Calculated properties

* BaSrHf2O6 (barium strontium hafnium oxide) (R3): r²SCAN lattice constant a 5.686 Å, lattice constant c 16.53 Å, density 7.297 g/cm³, mean distance to the nearest neighbour 2.152 Å, shortest distance from O to its first shell of neighbours 2.050 Å, longest distance from O to its first shell of neighbours 2.155 Å
* TiTaMoAl intermetallic (F-43m): AM05 (remark: doubtful: the average over energy may be far from the value at the Fermi level itself, and can even change the other way) density of states within about 0.2 eV of the Fermi level 0.362 states/eV per atom
* MgPt2In (I4/mmm): HSE06 energy of formation -0.84 eV per atom
* RuNO2F6 (Cmmm): optPBE-vdW (remark: doubtful) hole mass (harmonic mean over directions) 6.067 m_e